Calculated properties

According to DFT-r2SCAN, La<sub>4</sub>Ni<sub>3</sub>Rh in Pmm2 has a shear modulus of 14 GPa and an elastic modulus (E) of 38 GPa.